Calculated properties

the reaction AlH(Cp)* → Al(Cp)* + H* on Al/Sc-terminated Al3Sc(111); rev-vdW-DF2 (remark: this method missed its lab check); activation energy from the adsorbed reactant: 0.23 eV
C14 Laves phase Na<sub>2</sub>Ba in #194, r2SCAN structure; DFT-r2SCAN (remark: a lower, magnetic state may exist); Sharvin conductance per unit area through the (0001) plane: 0.141 ×10¹⁵ S/m²; Sharvin conductance per unit area through the (10-10) plane: 0.205 ×10¹⁵ S/m²; Sharvin conductance per unit area through the (11-20) plane: 0.211 ×10¹⁵ S/m²; Sharvin conductance per unit area through the (10-11) plane: 0.202 ×10¹⁵ S/m²